Calculated properties

Formula & Space group & Functional & Volume [Å³ per atom] \\
\hline
Lu2SI2 & #166 & r²SCAN+rVV10 & 28 \\